Calculated properties

Crystal; Symmetry; Functional; Result
LaMgZr2; P4mm; r²SCAN; "mean Bader charge (La) 0.18 e; mean Bader charge (Mg) 0.47 e; mean Bader charge (Zr) -0.25 e"
yttrium nickel zinc silicide YNiZnSi2; I-4m2, no. 119; r²SCAN; "mean Bader charge (Y) 1.68 e; mean Bader charge (Ni) -0.49 e; mean Bader charge (Zn) 0.02 e; mean Bader charge (Si) -0.60 e"
Fr2N2Br; C2/m, no. 12; r²SCAN+rVV10; "mean Bader charge (Fr) 0.83 e; mean Bader charge (N) -0.41 e; mean Bader charge (Br) -0.83 e"
strontium hafnium zirconium arsenide Sr3Hf2ZrAs6; C2/m, no. 12; r²SCAN; "mean Bader charge (Sr) 1.39 e; mean Bader charge (Hf) 1.89 e; mean Bader charge (Zr) 1.85 e; mean Bader charge (As) -1.64 e"
potassium thallium bromide K3Tl2Br5; C2/m, no. 12; r²SCAN+rVV10; "mean Bader charge (K) 0.83 e; mean Bader charge (Tl) 0.70 e; mean Bader charge (Br) -0.78 e"
calcium nickel silicide CaNi5Si3; Cmcm, no. 63; r²SCAN; "mean Bader charge (Ca) 1.43 e; mean Bader charge (Ni) -0.43 e; mean Bader charge (Si) 0.25 e"
copper beryllium chromium sulfide CuBeCr4S8; F-43m, no. 216; r²SCAN; "mean Bader charge (Cu) 0.63 e; mean Bader charge (Be) 1.67 e; mean Bader charge (Cr) 1.41 e; mean Bader charge (S) -0.99 e"
Pb2BiAlS5; Cmc21; r²SCAN; "mean Bader charge (Pb) 1.12 e; mean Bader charge (Bi) 1.35 e; mean Bader charge (Al) 2.33 e; mean Bader charge (S) -1.19 e"